Calculated properties

Calculations on Sr₄ZrN₄ (space group P1̄) with DFT-r2SCAN yield a DOS effective mass m_d* of the conduction band of 0.41 mₑ, a 300 K effective density of conduction-band states N_C of 6.6e+18 cm^-3, an energy separation to the next conduction band of 0.73 eV, an effective mass of a hole (m*_h) of 2.2 mₑ, a density of states effective mass of holes of 2.8 mₑ and an effective DOS N_v (T = 300 K) of 1.2e+20 cm^-3.

With r²SCAN+rVV10, we obtain for Cs₂AuHI₆ (space group I4/mmm) a nearest-neighbour H–I distance of 1.92 Å, a nearest-neighbour Au–I distance of 2.65 Å and a nearest-neighbour Cs–I distance of 4.07 Å.

With DFT-r2SCAN, we obtain for the 119Sn Mössbauer spectrum of ScNiSn (space group Pnma) a Sn IS vs. CaSnO₃ or SnO₂ of 1.61 mm/s, a ΔE_Q(Sn) of -0.98 mm/s, a Sn-site V_zz of 11.8 ×10²¹ V/m² and a Sn quadrupolar asymmetry parameter η_Q of 0.15.

Calculations on Mo₂Mn₃Ni (space group P6₃/mmc) with DFT-r2SCAN yield an average Bader charge of Mo of 0.22 e, an average Bader charge of Mn of 0.10 e and an average Bader charge of Ni of -0.74 e.